DFT results

[r2SCAN meta-GGA] K6Na6BiAs3 in Cm, on the lattice of K6Na6BiSb3: mean distance to the nearest neighbour = 3.285 Å, mean distance from the As site to its 11 nearest neighbours = 3.514 Å
[WC] La₃NbO₇ in Cmcm, No. 63: calculated smallest direct gap = 3.156 eV